First-principles data

the gas-phase dissociation Co(EtCp)2 → Co(EtCp) + EtCp was studied in PBE0-D3(BJ)//ωB97X-D3(BJ) (remark: not checked against measurements), where its bond dissociation energy D_0 equals 3.61 eV.

gas-phase AlH2Cl fragmenting into AlH2 and atomic chlorine was studied in r2SCAN-D4//ωB97X-D3(BJ) (remark: not checked against measurements), where its bond dissociation energy D_0 equals 5.05 eV.

gas-phase RuCl3Br fragmenting into RuCl2Br and atomic chlorine was studied in B2GP-PLYP-D3(BJ)//ωB97X-D3(BJ) (remark: not checked against measurements; a ground state's spin is unsure), where its bond dissociation energy D_0 equals 2.64 eV.

Within r2SCAN-D4//ωB97X-D3(BJ), the gas-phase dissociation Si(NMe2)3(NEtMe) → Si(NMe2)2(NEtMe) + NMe2 (remark: not checked against measurements) is found to have a bond dissociation energy D_0 of 3.83 eV.

the gas-phase dissociation AlMe(NH2) → Al(NH2) + CH3 was studied in ωB97M-V//ωB97X-D3(BJ) (remark: not checked against measurements), where its bond dissociation energy D_0 equals 1.53 eV.

the removal of CF3 from gaseous SiH(CF3) to leave SiH was studied in CCSD(T)//ωB97X-D3(BJ) (remark: not checked against measurements), where its bond dissociation energy D_0 equals 3.04 eV.

Within PBE0-D3(BJ)//ωB97X-D3(BJ), gas-phase MoO2Cl fragmenting into MoO2 and atomic chlorine (remark: not checked against measurements) is found to have a bond dissociation energy D_0 of 4.52 eV.

the gas-phase dissociation tBuBr → tBu + Br (parent molecule: tert-butyl bromide) was studied in CCSD(T)//ωB97X-D3(BJ) (remark: not checked against measurements), where its bond dissociation energy D_0 equals 2.98 eV.